DFT results

| compound | symmetry | functional | remark | E_form [eV per atom] |
|---|---|---|---|---|
| Fe5Al4Si | P4/mmm | optB86b-vdW | doubtful: it includes the strain energy of another functional's geometry | -0.41 |